Calculated properties

orthorhombic Ni5In2 in Cccm, ε_biax = -1.5% in the (001) plane by r2SCAN meta-GGA => a-axis lattice constant 6.183 Å, unit cell dimension b 11.01 Å, lattice parameter c 5.380 Å, density ρ 9.484 g/cm3, average nearest-neighbor distance ⟨dNN⟩ 2.454 Å, shortest center-to-vertex distance in the In coordination polyhedron 2.580 Å
Pb3CdTe4 in R-3m, -1.2% biaxial strain in the (0001) plane by HSE06 hybrid DFT => a-axis lattice constant 4.478 Å, lattice parameter c 44.86 Å, density ρ 7.960 g/cm3, average nearest-neighbor distance ⟨dNN⟩ 3.165 Å, shortest center-to-vertex distance in the Pb coordination polyhedron 3.224 Å, maximum first-shell bond length around lead 3.248 Å
monoclinic RhNiCu5 in Cm by GGA-PBEsol => computed VBM–CBM gap 0.00 eV
trigonal ReW3S7Te in P3m1 by r2SCAN+D3(BJ)+SOC => magnetic moment 0.05 μB/atom
trigonal silicon carbide (SiC) in P3m1 by revTPSS => hole eff. mass (directional harmonic avg.) 0.562 mₑ [experiment: SiC (alpha, wurtzite, P63mc): hole mass = 1 m_e (300 K)]
trigonal V3WTi2C6 in P-3m1 by HSE06 hybrid DFT => E_form -0.59 eV/atom
monoclinic C2H9N4O4Bi in Cc by r2SCAN+rVV10 => hole eff. mass (directional harmonic avg.) 3.018 mₑ
monoclinic Sb2AsS2 in C2/m by r2SCAN+D3(BJ) => a-axis lattice constant 10.85 Å, unit cell dimension b 3.944 Å, lattice parameter c 12.51 Å, density ρ 5.216 g/cm3, average nearest-neighbor distance ⟨dNN⟩ 2.462 Å, cell angle beta (conventional cell) 114.5 deg [experiment: density = 5.21 g/cm³ (pääkkönenite, calculated from X-ray cell)]